Calculated properties

PBEsol predicts that the (100) facet of SnPb₄Se₅ (I4/mmm) (t_film = 6.4 Å) has an electron work function of 4.1 eV. PET-OMAD-S (machine-learned potential) predicts that a P substitutional on Si (PSi) (next to 1 Ge and 3 Si) in GeSi₃ (P2/m) (substitution level 1/24) has an energy of substitution of 0.2 eV. PBEsol predicts that a slab model of the (110) surface of GaMn (~9 Å thick ({100} of the parent cubic lattice), outermost Ga replaced by Al) has a magnetization M of 1.2 μ_B/atom. r²SCAN gives a neutral P antisite on the Cd site (PCd) in Cd₂AsP₃ (C2) (24-atom simulation cell, with respect to the elemental phases) a defect formation enthalpy ΔHf of 2.6 eV.